Simulation summary

compound  symmetry  functional  result
Ba$_{7}$Sr$_{5}$Mo$_{4}$N$_{16}$  P2$_{1}$  r2SCAN meta-GGA  m$_{e}$* along a 0.70 m_0; electron effective mass m$_{e}$* along the b direction 1.0 m_0; electron effective mass along the c axis 19 m_0
ScMn$_{6}$Ga$_{6}$  Imm2  r2SCAN meta-GGA  elastic constant C$_{44}$ 61.8 GPa; elastic constant C$_{55}$ 58.7 GPa; elastic constant C$_{66}$ 63.0 GPa